| Formula | Space group | Case | Theory | Remark | Enthalpy of formation [eV atom⁻¹] | measured |
|---|---|---|---|---|---|---|
| NiN₆H₁₂O₄ | C2/m | - | LDA | doubtful: it includes the strain energy of another functional's geometry | -0.75 | - |
| LuNbSe6 | - | sheet | PBEsol | - | -0.85 | - |
| SrPbSi₂O₆ | P4/mmm | - | MACE-MPA-0 (machine-learned potential) | - | -2.38 | - |
| PbZnSSe | Amm2 | - | LDA | - | -0.36 | - |
| Pb₂RuO₄ | I4/mmm | - | r2SCAN | doubtful: it includes the strain energy of another functional's geometry | -1.07 | - |
| NaScZn₄N₄ | P2/m | - | LDA | - | -0.76 | - |
| CuSbF₂I₂ | P4mm | - | SevenNet-0 (machine-learned potential) | doubtful: it includes the strain energy of another functional's geometry | -1.08 | - |
| In₃AlP₂Sb₂ | R3m | - | PBEsol | - | -0.09 | - |
| In₆AlGaSe₈ | Amm2 | - | r2SCAN | - | -0.64 | - |
| RuCoCuAl | F4̄3m | - | MACE-MPA-0 (machine-learned potential) | - | -0.12 | - |
| FeGa₂Se₄ | P4̄2m | - | PET-OMat-S (machine-learned potential) | not the ground state | -0.44 | - |
| Pb₂HfTiO₆ | Amm2 | - | PBEsol | - | -2.53 | - |
| In3PAsSb | P3m1 | - | WC | doubtful: it includes the strain energy of another functional's geometry | -0.13 | - |
| CdGe₂SiS₅ | Cm | - | PBE | - | -0.26 | - |
| AsTe | F4̄3m | - | r²SCAN+D3(BJ) | - | 0.55 | - |
| Sn₂PbSiO₈ | P2 | - | RPBE+D3 | doubtful: it includes the strain energy of another functional's geometry | -1.50 | - |
| W₂MoO₉ | Cmmm | - | PW91 | - | -2.17 | - |
| GePbCSn | P3m1 | - | revPBE | doubtful: it includes the strain energy of another functional's geometry | 0.87 | - |
| Co2WReO8 | P2 | - | r²SCAN+rVV10 | doubtful: it includes the strain energy of another functional's geometry | -1.78 | - |
| SiPd | P6₃/mmc | - | optB86b-vdW | - | -0.37 | SiPd (Pnma): formation enthalpy -54 kJ/mol |
| Pt3PdGeSi3 | Pm | - | PET-OMAD-S (machine-learned potential) | - | -0.66 | - |
| LaBi₂TiO₆ | R3 | - | PBEsol | doubtful: it includes the strain energy of another functional's geometry | -2.09 | - |
| tetragonal FeTe | P4/nmm | - | MACE-MPA-0 (machine-learned potential) | doubtful: it includes the strain energy of another functional's geometry | -0.06 | - |
| HfSi₄C₅ | P3m1 | - | PET-MAD-S 1.6 (machine-learned potential) | - | -0.22 | - |
| InSb₃Te₆ | - | 2D slab | PBE | - | -0.15 | - |
| HfNbN₂ | P4/mmm | - | PBE | - | -1.33 | - |
| Mn₂FeO₃ | P3̄m1 | - | r2SCAN | doubtful: it includes the strain energy of another functional's geometry | -1.64 | - |
| silicon carbide | P6̄m2 | - | r2SCAN | doubtful: it includes the strain energy of another functional's geometry | 1.12 | SiC (β, cubic, F-43m): formation enthalpy -65.3 kJ/mol, or -0.338 eV/atom (298 K) |
| Na₂TaNbO₆ | R3̄ | - | vdW-DF-cx | doubtful: it includes the strain energy of another functional's geometry | -2.66 | - |
| Zr₃TiS₅Se₃ | P3m1 | - | optB88-vdW | doubtful: it includes the strain energy of another functional's geometry | -1.63 | - |
| Ga4Se3S | Pm | - | r²SCAN+D3(BJ) | doubtful: it includes the strain energy of another functional's geometry | -0.72 | - |
| Fe₂Co₅Ni | P4/mmm | - | r2SCAN | doubtful: it includes the strain energy of another functional's geometry | 0.01 | - |